Computed values

| Formula | Space group | System | Theory | Result |
|---|---|---|---|---|
| monoclinic CSi₂N₄ | P2₁/m, monoclinic | under uniaxial strain of -1% in the [010] direction | HSE06@PBE | theoretical direct band gap 4.069 eV |
| orthorhombic vanadium titanium oxide (VTiO₄) | Cmmm, orthorhombic | - | PBE | theoretical band-gap energy 0.0 eV |